LC-ωPBE-D3(BJ)/SMD//B3LYP-D4 run on H3PO4-promoted Si–N hydrolysis of the silicon nitride model cluster Si(NH2)2F-N(SiH3)2 in water, extra explicit waters: 3, etchant: 1 M, mechanism: associative (remark: this method missed its lab check) finished: Gibbs energy of the fourth transition state relative to the separated reactants (Si-O forms, 25 °C) = -31.0 kJ/mol, Gibbs energy of the fourth intermediate relative to the separated reactants (adduct, 25 °C) = -52.0 kJ/mol, Gibbs energy of the fifth intermediate relative to the separated reactants (adduct, 25 °C) = -58.8 kJ/mol, Gibbs energy of the sixth transition state relative to the separated reactants (H transfer, 25 °C) = -36.7 kJ/mol, Gibbs energy of the sixth intermediate relative to the separated reactants (adduct, 25 °C) = -56.6 kJ/mol, Gibbs energy of the seventh transition state relative to the separated reactants (Si-N breaks, 25 °C) = -32.9 kJ/mol